Compound; Symmetry; Case; Theory; Remark; Substitution energy [eV]
chalcopyrite ZnSnP2; I-42d; Pd substituting for Zn, 1 in 8; DFT (r2SCAN); doubtful; 1.12
tetragonal CaNi4AsP2; P4/mmm; selenium-on-phosphorus substitution (SeP), 1 out of 8; PET-OMat-S (machine-learned potential); -; 0.63
trigonal Hf2TiSiC4; P3m1; scandium-on-titanium substitution (ScTi), 1 out of 4; PET-OMat-S (machine-learned potential); -; 0.79
monoclinic Nb5Ru6Pt; C2/m; zirconium-on-niobium substitution (ZrNb) (site 3 of 3), 1 out of 10; vdW-DF2; -; -0.75
orthorhombic Sc3Te4; Pbam; sulfur-on-tellurium substitution (STe) (4-fold site), 1 out of 16; DFT (r2SCAN); -; -1.03
M'-GdTaO4; -; cobalt-on-tantalum substitution (CoTa), 1 out of 4; DFT (r2SCAN); doubtful: it includes the strain energy of another functional's geometry; 9.60
Pt13Ag3; P-6m2; Ir substituting for Pt (next to 2 Ag and 10 Pt), 1 in 26; hybrid DFT (HSE06); doubtful: it includes the strain energy of another functional's geometry; 0.54
hexagonal Zr5NiSb3; P63/mcm; zinc-on-nickel substitution (ZnNi), 1 out of 4; DFT (r2SCAN); -; -0.15
MgCdSSe; Cm; Be substituting for Mg (next to 1 S and 3 Se), 1 in 8; r2SCAN+D3(BJ)-ATM; doubtful: it includes the strain energy of another functional's geometry; 1.32
orthorhombic ScCuHfS4; Imma; phosphorus-on-sulfur substitution (PS) (next to 1 Cu, 1 Hf and 2 Sc), 1 out of 16; DFT (PBEsol); -; 2.39
trigonal VWTaC3; P3m1; tin-on-vanadium substitution (Sn_V), 1 out of 4; DFT-LDA; doubtful: it includes the strain energy of another functional's geometry; 5.52
monoclinic BeZnI4; C2; tellurium-on-iodine substitution (TeI), 1 out of 24; r2SCAN+D4; doubtful: it includes the strain energy of another functional's geometry; 1.81
trigonal TiSn2Pt2Se10; P3m1; niobium-on-platinum substitution (NbPt) (site 1 of 2), 1 out of 6; MACE-MPA-0 (machine-learned potential); doubtful: it includes the strain energy of another functional's geometry; -0.74
rhombohedral In2GaAlAs4; R3m; silicon-on-aluminum substitution (SiAl), 1 out of 4; DFT (r2SCAN); doubtful; 1.93
La3Pd4Ge4; C2/m; Si substituting for Ge (5-fold site), 1 in 12; r2SCAN+SOC; doubtful: it includes the strain energy of another functional's geometry; -0.21
V3Mn2Fe; P4/mmm; Cr substituting for Mn, 1 in 8; SevenNet-0 (machine-learned potential); -; 0.04